Calculated properties

Rb2WI2Cl4 in I4/mmm | r2SCAN+U+rVV10 | magnetic moment per atom 0.00 Bohr magnetons per atom
K6CoSe4 in P6_3mc | r2SCAN+rVV10 | magnetic moment per atom 0.00 Bohr magnetons per atom
K3Mg2PuCl9 in C2/m | r2SCAN+rVV10 | magnetic moment per atom 0.40 Bohr magnetons per atom
Cs2Cu3PuCl12 in C2/m | r2SCAN+U+rVV10 | magnetic moment per atom 0.28 Bohr magnetons per atom
CrTiTaO6 in P4_2nm | r2SCAN+U | magnetic moment per atom 0.00 Bohr magnetons per atom
LaUS3 in Pnma | DFT-r2SCAN | magnetic moment per atom 0.00 Bohr magnetons per atom
Y2CrTiO6 in P2_1/c | r2SCAN+U | magnetic moment per atom 0.00 Bohr magnetons per atom
CsCr3O8 in Pnma | r2SCAN+U | magnetic moment per atom 0.00 Bohr magnetons per atom
Cu2PdF8 in C2/m | r2SCAN+U+rVV10 | magnetic moment per atom 0.00 Bohr magnetons per atom
K2Am3O6 in C2/m | DFT-r2SCAN | magnetic moment per atom 1.55 Bohr magnetons per atom
Zr2TiNb in Fm-3m | DFT-r2SCAN | magnetic moment per atom 0.19 Bohr magnetons per atom
BaGdAgFeO5 in P4mm | r2SCAN+U | magnetic moment per atom 0.00 Bohr magnetons per atom
KMnPSe5 in C2/m | r2SCAN+rVV10 | magnetic moment per atom 0.00 Bohr magnetons per atom
CaCuO2 in Cmcm | DFT-r2SCAN | magnetic moment per atom 0.00 Bohr magnetons per atom
C12H16I3KMnO15 in P1 | r2SCAN+U+rVV10 | magnetic moment per atom 0.10 Bohr magnetons per atom
RbNiNpS3 in P21/m | r2SCAN+rVV10 | magnetic moment per atom 0.00 Bohr magnetons per atom